Formula & Space group & Case & Method & Remark & Result & observed \\
\hline
L21 Ru$_{2}$TaGa & - & - & r2SCAN & - & magnetization M 0.0 μB/atom & - \\
K$_{3}$O$_{3}$RbSn & P1 & - & r2SCAN & - & magnetization M 0.0 μB/atom & - \\
KBaSi$_{4}$ & C222$_{1}$, orthorhombic & - & r2SCAN & - & magnetization M 0.0 μB/atom & - \\
Ag$_{2}$Se$_{7}$S$_{11}$ & P1, triclinic & - & PBE & - & D$_{calc}$ 2.79 g/cc; energy relative to the most stable decomposition products 47 meV/atom; cohesive energy (E$_{coh}$) 2.82 eV atom⁻¹ & - \\
LuMgAl & Imma, orthorhombic & - & r2SCAN & - & atomic volume 22 Å^3/atom & - \\
K$_{3}$CrCl$_{5}$ & Cmcm, orthorhombic & - & r2SCAN+U+rVV10 & - & highest magnetic moment on any atom 3.51 μ_B; μ_0M_s 0.00 T; E(lowest non-FM order) − E(FM) -5.7 meV per magnetic atom & - \\
Li$_{2}$MnSnS$_{4}$ & Pc, monoclinic & - & r2SCAN & - & atomic volume 22 Å^3/atom & - \\
MnCrF6 & P-1 & - & r2SCAN+U & - & D$_{calc}$ 3.86 g/cc & - \\
LaCmBr$_{6}$ & R3, rhombohedral & - & r2SCAN+rVV10 & the magnetic order is undecided & highest magnetic moment on any atom 6.74 μ_B; μ_0M_s 0.27 T; E(lowest non-FM order) − E(FM) 0.0 meV per magnetic atom & - \\
Fe$_{4}$Co$_{2}$Ni$_{2}$C & I4/mmm, tetragonal & - & r2SCAN & - & atomic volume 11 Å^3/atom & - \\
Nd$_{2}$MgSiO$_{6}$ & Fm$\bar{3}$m, cubic & spin polarisation off & PBE & 4f levels left out & computed smallest direct band-gap energy E$_{g}$,dir 2.82 eV & - \\
Ni$_{3}$F$_{8}$ & P2, monoclinic & - & r2SCAN+U & - & D$_{calc}$ 4.33 g/cc; energy relative to the most stable decomposition products 45 meV/atom & - \\
Na$_{2}$PtS$_{2}$ & Cmc2$_{1}$, orthorhombic & - & r2SCAN+rVV10 & - & D$_{calc}$ 5.16 g/cc; energy relative to the most stable decomposition products -42 meV/atom; cohesive energy (E$_{coh}$) 3.92 eV atom⁻¹ & - \\
Li3Ni5Ge2 & R-3m & - & r2SCAN & - & D$_{calc}$ 6.91 g/cc; energy relative to the most stable decomposition products 44 meV/atom; cohesive energy (E$_{coh}$) 3.82 eV atom⁻¹; D(E$_{F}$) 0.32 per eV per atom & - \\
BeInI4 & P222 & - & HSE06 & - & computed VBM–CBM gap 2.9 eV & - \\
K$_{3}$CrF$_{6}$ & R$\bar{3}$, rhombohedral & - & r2SCAN+U & - & highest magnetic moment on any atom 2.41 μ_B; μ_0M_s 0.21 T; E(lowest non-FM order) − E(FM) 0.0 meV per magnetic atom & - \\
BaYCuTe3 & Cmcm & - & HSE06 & - & magnetization M 0.0 μB/atom & - \\
FeNiBe$_{4}$ & P4/mmm, tetragonal & spin polarisation off & r2SCAN & - & D$_{calc}$ 4.95 g/cc; cohesive energy (E$_{coh}$) 4.20 eV atom⁻¹; D(E$_{F}$) 0.71 per eV per atom & - \\
K$_{2}$TeSe & P3m1, trigonal & - & HSE06 & - & computed smallest direct band-gap energy E$_{g}$,dir 1.72 eV & - \\
PbCuScS$_{3}$ & Cmcm, orthorhombic & - & r2SCAN & - & D$_{calc}$ 5.71 g/cc; energy relative to the most stable decomposition products -1 meV/atom; cohesive energy (E$_{coh}$) 4.49 eV atom⁻¹ & - \\
Ni$_{6}$AlP$_{2}$ & P$\bar{6}$2m, hexagonal & - & r2SCAN & - & D$_{calc}$ 7.30 g/cc; cohesive energy (E$_{coh}$) 4.70 eV atom⁻¹; D(E$_{F}$) 0.23 per eV per atom & - \\
TlSrIO$_{6}$ & P6$_{3}$22, hexagonal & - & r2SCAN & - & computed smallest direct band-gap energy E$_{g}$,dir 2.28 eV & - \\
Zn$_{3}$H$_{2}$Cl$_{4}$ & Fdd2, orthorhombic & - & r2SCAN & - & formation energy from the elements -0.9 eV atom⁻¹ & - \\
BaWO$_{4}$ & P2$_{1}$, monoclinic & - & PBE0 & - & formation energy from the elements -2.6 eV atom⁻¹ & BaWO4 (I41/a): formation enthalpy -1703 kJ/mol (298 K) \\
TcMnP & Pnma, orthorhombic & - & r2SCAN & - & highest magnetic moment on any atom 3.75 μ_B; μ_0M_s 0.00 T; absolute spin polarisation at the Fermi level 0.0 %; E(lowest non-FM order) − E(FM) -104 meV per magnetic atom & - \\
K$_{2}$Se & P4$_{2}$/mnm, tetragonal & - & r2SCAN+rVV10 & - & D$_{calc}$ 1.95 g/cc; energy relative to the most stable decomposition products 128 meV/atom; cohesive energy (E$_{coh}$) 2.68 eV atom⁻¹ & K2Se (Fm-3m): density 2.29 g/cm³, cohesive energy 2.7 eV per atom (heats of formation) \\
Cs$_{3}$LiPb$_{4}$ & Cmcm, orthorhombic & - & r2SCAN & - & formation energy from the elements -0.4 eV atom⁻¹ & - \\
CuGaF6 & P42nm & - & r2SCAN & - & magnetization M 0.0 μB/atom & - \\
LiNbN$_{2}$ & Pmma, orthorhombic & - & r2SCAN, harmonic & - & softest optical mode frequency at the Γ point (r2SCAN, negative for an unstable mode) -99 1/cm; r2SCAN frequency of the highest-lying Γ phonon before the LO-TO correction 693 1/cm; r2SCAN frequency of the softest cell-doubling mode (imaginary shown as negative) -53 1/cm; frequency of the most unstable phonon mode from r2SCAN (negative, or 0 if all modes are stable) -99 1/cm; highest frequency in the r²SCAN phonon dispersion 867 1/cm & - \\
Ra$_{2}$SnBr$_{3}$Cl$_{3}$ & P2$_{1}$/c, monoclinic & - & HSEsol & - & computed smallest direct band-gap energy E$_{g}$,dir 4.30 eV; computed fundamental gap including spin–orbit effects 4.18 eV; D$_{calc}$ 5.44 g/cc; energy relative to the most stable decomposition products 16 meV/atom & - \\
IrCuAu$_{2}$Be$_{2}$ & P4/mmm, tetragonal & - & r2SCAN & - & atomic volume 13 Å^3/atom & - \\
YbAl2Ge2 & P-3m1 & - & r2SCAN & - & incompressibility 68 GPa & - \\